Simulation summary

At the PBEsol+U level, ScAlTaVO8 (I-4, tetragonal) (remark: doubtful: it includes the strain energy of another functional's geometry) shows an alloy formation enthalpy from the I-4 parent compounds Sc2TaVO8 and Al2TaVO8 of 67.68 meV atom⁻¹.